Simulation summary

Within optPBE-vdW, AuCu2In2NiZr2 in #115 is found to have a formation energy of -0.35 eV/atom.
Within GGA-PBEsol, L12 Rh3V is found to have a formation energy of -0.40 eV/atom.
Within optB86b-vdW, Pd6SbTa in #123 (remark: doubtful: it includes the strain energy of another functional's geometry) is found to have a formation energy of -0.41 eV/atom.
CoMnPtSn in #216 was studied in r²SCAN, where its formation energy equals -0.40 eV/atom.
CLaOs2Zn2 in #123 was studied in PET-OMat-S (machine-learned potential), where its formation energy equals -0.17 eV/atom.
Within rev-vdW-DF2, ReSSe5W2 in #8 is found to have a formation energy of -0.46 eV/atom.
Within r²SCAN, Al4As4GaInP2 in #12 is found to have a formation energy of -0.21 eV/atom.
Within HSE, Zr4HfC4 in I4/m (remark: doubtful: it includes the strain energy of another functional's geometry) is found to have a formation energy of -0.96 eV/atom.
Fr4ZnP2 in R-3m was studied in HSE, where its formation energy equals -0.34 eV/atom.
Within RPA@r²SCAN, tungsten(IV) oxide in #141 is found to have a formation energy of -1.80 eV/atom. In the lab, WO2 (P21/c) shows a formation enthalpy of -134 kcal/mol.
Fe3Ni3Pt2 in #115 was studied in revTPSS (remark: doubtful: it includes the strain energy of another functional's geometry), where its formation energy equals -0.13 eV/atom.
Within r²SCAN, MgO6Sc2Si in #148 is found to have a formation energy of -3.36 eV/atom.
AlInO3 in #161 was studied in MACE-MPA-0 (machine-learned potential), where its formation energy equals -2.39 eV/atom.
Within HSE, ordered AuCd0.5Zn0.5 in #123 (input structure in space group P4/mmm) (remark: doubtful: it includes the strain energy of another functional's geometry) is found to have a formation energy of -0.23 eV/atom.
Within r²SCAN, CMoNTa in #156 (P3m1 ordered phase, 6% dissimilar pairs) is found to have a formation energy of -0.58 eV/atom.
Within r²SCAN-L, Hf2MnRh in P4/mmm is found to have a formation energy of -0.60 eV/atom.
As2AuSi4 in #12 was studied in PET-OMat-S (machine-learned potential), where its formation energy equals 0.16 eV/atom.
ordered Cd0.625Hg0.375S in #156 (P3m1 ordered phase, 38% dissimilar pairs) was studied in r²SCAN, where its formation energy equals -0.57 eV/atom.
AsS2 in #164 was studied in MS0 (remark: doubtful: it includes the strain energy of another functional's geometry), where its formation energy equals 0.08 eV/atom.
Within PET-OMat-S (machine-learned potential), CNbTi in #164 (P-3m1 ordered phase, 12% dissimilar pairs) is found to have a formation energy of -0.58 eV/atom.
Within vdW-DF2, Sr3Pb2O7 in I4/mmm (remark: doubtful: it includes the strain energy of another functional's geometry) is found to have a formation energy of -2.05 eV/atom.
Na2LaYTe4 in P2/m was studied in SevenNet-0 (machine-learned potential), where its formation energy equals -1.40 eV/atom.
Within optB86b-vdW, ordered Mg0.5Cd0.5Cl in #12 is found to have a formation energy of -1.42 eV/atom.
Within rVV10, Re2S3Te5V2 in #156 is found to have a formation energy of -0.19 eV/atom.